compound  case  functional  remark  log10 of the forward rate constant in s⁻¹ (200 °C)  log10 of the forward rate constant in s⁻¹ (300 °C)  log10 of the forward rate constant in s⁻¹ (400 °C)
reaction MoCp(CO)2(NO)* → MoCp(CO)(NO)* + CO* on Mo(321) precovered with 10.8 NH per nm²  periodic surface cell of 1.67 square nanometres  harmonic transition-state theory on r²SCAN+rVV10//rev-vdW-DF2  the same calculation in rev-vdW-DF2 missed its lab check on clean surfaces' barriers; the surface itself rearranges; an adsorbed state may be short-lived; it may split as it lands; the saddle has no imaginary mode on a rigid slab; an earlier saddle may be higher; may be too fast, as any rise to the separated fragments isn't counted  13.0  13.1  13.1